Q: What does r2SCAN+rVV10 give for HgCd2Te2Se (No. 36)?
A: The Vzz at the Cd nucleus is -2.09 ×10²¹ V/m², the asymmetry parameter η of the Cd EFG tensor is 0.03, the Vzz at the Te nucleus is 8.82 ×10²¹ V/m², the asymmetry parameter η of the Te EFG tensor is 0.05, the Vzz at the Se nucleus is 6.53 ×10²¹ V/m² and the asymmetry parameter η of the Se EFG tensor is 0.49.

Q: What does r2SCAN give for Sc3RuGa2AlGe2 (No. 38)?
A: The bare Drude plasma energy is 2.14 eV, the lowest of the three principal unscreened plasma energies is 1.86 eV, the lowest plasmon energy is 16.07 eV, the fraction of incident sunlight absorbed by an opaque specimen is 50 %, the T_vis of a 10 nm film is 22 % and the width of the energy range where the principal components of Re ε differ in sign is 0.00 eV.

Q: What does r2SCAN+U give for nickel niobate (NiNb2O6) (No. 136)?
A: The effective mass of electrons in the (001) plane is 4.3 mₑ and the conduction-band effective mass along c is 1.0 mₑ.

Task: estimate the r2SCAN+rVV10 result for TlIn5Cl6 (C2/m).
Answer: average partial charge on thallium by Bader partitioning 0.68 e, average partial charge on indium by Bader partitioning 0.77 e and average partial charge on chlorine by Bader partitioning -0.75 e

Task: estimate the r2SCAN result for intermetallic IrAu2Sn6 (No. 71).
Answer: bare Drude plasma energy 5.47 eV, lowest of the three principal unscreened plasma energies 5.21 eV, lowest plasmon energy 13.84 eV, plasmonic figure of merit −ε′/ε″ at 633 nm 0.50, fraction of incident sunlight absorbed by an opaque specimen 34 % and T_vis of a 10 nm film 20 %

Q: What does r2SCAN+rVV10 give for Tl2SbF5 (No. 63)?
A: The hull distance is 0.0 meV atom⁻¹, the cohesive energy is 3.76 eV/atom, the ρ_calc is 7.26 g/cm³ and the DFT+SOC formation energy is -2.210 eV/atom.

Task: estimate the HSE06 result for 3R-tantalum disulfide.
Answer: magnitude of the largest Ta magnetic moment within atomic spheres 0.38 μ_B

Task: estimate the r2SCAN+rVV10 result for the sodium scandium aluminum telluride Na4Sc3AlTe8 (No. 166).
Answer: Bader volume averaged over Na sites 10.0 Å3, Bader volume averaged over Sc sites 11.8 Å3, Bader volume averaged over Al sites 8.3 Å3 and Bader volume averaged over Te sites 45.7 Å3

Task: estimate the r2SCAN result for the lithium iron vanadium selenide LiFeVSe3 (No. 11).
Answer: Vzz at the V nucleus -4.36 ×10²¹ V/m², asymmetry parameter η of the V EFG tensor 0.48, absolute value of eQV_zz/h at the vanadium nucleus 5.49 MHz and highest ν_NQR(V) 1.15 MHz

Q: What does r2SCAN+U+rVV10 give for the thallium cobalt chloride Tl2CoCl4 (No. 11)?
A: The avg. spin mag. moment per Co (own + induced) is 3 μ_B.

Task: estimate the r2SCAN result for the calcium yttrium silver sulfide Ca3Y3AgS8 (No. 166).
Answer: pressure derivative of the band gap -38.2 meV/GPa, calculated ∂Eg/∂(ln V) 2.52 eV, calculated change in the smallest direct energy gap per unit volumetric strain 2.28 eV and bulk modulus 66.0 GPa

Task: estimate the r2SCAN result for YPdAg2 (I4/mmm).
Answer: modulus of elasticity in shear 28.3 GPa, Young's modulus of elasticity 77.6 GPa, negative ratio of transverse to axial strain 0.37, ρ_calc 9.05 g/cm³, bulk modulus 101 GPa and AU 1.5